First-principles data

r²SCAN predicts that low-temperature monoclinic barium bismuthate [P21/c, No. 14] has an E_f of -2.00 eV/atom.
r²SCAN gives Ba2 O12 Sr2 Tl1 V3 [R-3m, No. 166] an E_f of -2.93 eV/atom.
r²SCAN predicts that Ca2 Cu3 Zn14 [R-3m, No. 166] has an E_f of -0.23 eV/atom.
r²SCAN gives MgAl4Ti5N10 [P3m1] an E_f of -1.72 eV/atom.
r²SCAN predicts that B2 Fe1 Ni1 [I41md, No. 109] has an E_f of -0.25 eV/atom.
r²SCAN+rVV10 gives Al2 La3 O7 [I4/mmm, No. 139] an E_f of -3.56 eV/atom.
r²SCAN gives MgSiN2 (magnesium silicon nitride) [Pna21, No. 33] an E_f of -1.35 eV/atom.
r²SCAN gives Cd1 O1 S1 Sr1 [P63mc, No. 186] an E_f of -1.91 eV/atom.
r²SCAN predicts that KYMg2Se4 [P-3m1] has an E_f of -1.73 eV/atom.
HSE predicts that ZnPt3O7 [R-3] has an E_f of -0.66 eV/atom.
r²SCAN gives As2 Ca1 Ge2 [R-3m, No. 166] an E_f of -0.47 eV/atom.
HSEsol gives Al1 Cs1 Te4 Zn2 [Ama2, No. 40] an E_f of -0.71 eV/atom.